DFT results

PBEsol+DMFT gives the (010) face of AsNiSb in #31 (film thickness 9.8 Å) a largest screened d-shell local moment in the paramagnetic phase of 0.057 Bohr magnetons, a largest instantaneous d-shell magnetic moment of 0.999 Bohr magnetons and a quasiparticle mass renormalisation of 1.114.